DFT results

crystal  symmetry  system  functional  result
Tl2PbZrS4  #15  calculated at 300 K  r2SCAN+rVV10  50% thermal conductivity accumulation frequency at 100 nm grain size 28 cm-1; 90% thermal conductivity accumulation frequency at 100 nm grain size 152 cm-1
Sr2YMnS5  #36  calculated at 300 K  r²SCAN  median v_g of heat-carrying phonons along the κ_max direction 1.9 km s⁻¹; median relaxation time τ of the heat carriers in the direction of maximum thermal conductivity 4.1 ps
AgZnFeF6  P-31c  -  r2SCAN+U  first moment of the normalized silver partial phonon density of states 82 cm-1; first moment of the normalized zinc partial phonon density of states 183 cm-1; first moment of the normalized iron partial phonon density of states 272 cm-1; first moment of the normalized fluorine partial phonon density of states 283 cm-1
NdOCl  P4/nmm  holes  HSE  thermoelectric power at 300 K and a carrier density of 1e+18 cm⁻³ 748 uV/K; thermoelectric power at 300 K and a carrier density of 1e+19 cm⁻³ 549 uV/K; thermoelectric power at 300 K and a carrier density of 1e+20 cm⁻³ 353 uV/K; thermoelectric power at 300 K and a carrier density of 1e+21 cm⁻³ 170 uV/K